Computed values

hybrid DFT (HSE06) run on α-alumina, calcium–copper defect pair (Ca_Al–Cu_i), charge +1, spin 1/2, about C1 symmetry, nucleus: Al with 6 O at 1.81 to 2.01 Å and 1 Cu at 2.23 Å, 2.23 Å from the atom with the most spin (remark: the isotropic part lacks core polarization) finished: isotropic ²⁷Al hyperfine coupling a = -6.23 MHz, axial ²⁷Al hyperfine coupling b (A∥ = a + 2b) = 0.92 MHz